Simulation summary

hydroxylated monoclinic HfO2(001), with 7.6 bridging OH per nm², Cl atom (bonded to Mo) of intact adsorbed MoO2Cl2, coverage 0.95 per nm²
functional: PBEsol ΔSCF on r²SCAN+rVV10 geometries
remark: its lab check passed, but had no case like this
EB(Cl 2p3/2) (adsorbate-free surface E_vac = 0, calibrated to one experimental line): 204.27 eV